Compound & Case & Method & Remark & ⁷¹Ga C_Q [MHz] & Quadrupolar asymmetry parameter η_Q \\
\hline
amorphous phase of InGaZnO4 (270 K/ps quench) & Ga atom (bonded to 5 O at 1.88 to 2.02 Å), melt-quench model no. 4, without defects & r2SCAN & such values missed their lab check; a learned potential made the glass & -16.8 & 0.40 \\